DFT results

| compound | case | theory | remark | minimum energy thermochemically required for the reaction at 0 K [eV] |
|---|---|---|---|---|
| gas-phase CF3⁺ formation via e⁻ + CF3CH2CF3 → CF3CH2 + CF3⁺ + 2e⁻ | parent molecule: 1,1,1,3,3,3-hexafluoropropane | CCSD(T)//ωB97X-D3(BJ) | - | 13.25 |
| B⁺ + H + 2e⁻ channel of gas-phase BH electron ionization | - | ωB97M-V//ωB97X-D3(BJ) | not checked against measurements | 11.79 |
| CoBr⁻ + CO channel of dissociative attachment to CoBr(CO) in the gas phase | - | ωB97M-V//ωB97X-D3(BJ) | not checked against measurements; a ground state's spin is unsure | 0.15 |
| gas-phase dissociative electron attachment e⁻ + SnHEt3 → SnEt3⁻ + H | - | ωB97M-V//ωB97X-D3(BJ) | not checked against measurements | 1.60 |
| gas-phase ion-pair formation e⁻ + RuEt(CO)2 → Ru(CO)2⁻ + C2H5⁺ + e⁻ | - | r2SCAN-D4//ωB97X-D3(BJ) | not checked against measurements | 9.24 |
| gas-phase dissociative electron attachment e⁻ + Si(NMe2)(OMe)3 → Si(OMe)3 + NMe2⁻ | - | r2SCAN-D4//ωB97X-D3(BJ) | not checked against measurements | 3.59 |
| electron-induced heterolytic cleavage LaF2 → LaF⁺ + F⁻ in the gas phase | - | B2GP-PLYP-D3(BJ)//ωB97X-D3(BJ) | not checked against measurements | 8.85 |
| Al(NCO)(g) + e⁻ → Al(g) + NCO⁻(g) | - | PBE0-D3(BJ)//ωB97X-D3(BJ) | not checked against measurements | 1.77 |